DFT (PBEsol) run on Ta2Nb2C5 (#8), +2.4% equibiaxial strain in (001) finished: calculated band gap Eg = 0.00 eV
DFT (r2SCAN) run on PdNiInSn (P4mm), -1.2% uniaxial strain along [001] finished: volume per atom = 17.7 Å³ per atom
PET-MAD-S 1.6 (machine-learned potential) run on strontium thioaluminate (#97) finished: K0 = 41 GPa
DFT (r2SCAN) run on Zr4Fe2Pt2SbAs3 (C2) finished: direction-averaged hole mass mh (harmonic mean) = 1.127 m0